HSE06 gives Sn<sub>8</sub>Se<sub>7</sub>S in #1 (remark: doubtful: it includes the strain energy of another functional's geometry) an energy of mixing from SnS and SnSe in the Cmc21 structure of 1.424 meV/atom. rev-vdW-DF2 gives Sn<sub>4</sub>SeS<sub>3</sub> in #1 an energy of mixing from SnS and SnSe in the Cmc21 structure of 4.750 meV/atom.